Task: estimate the rev-vdW-DF2 result for MgPd3S6 (C2/m).
Answer: E_form -0.50 eV per atom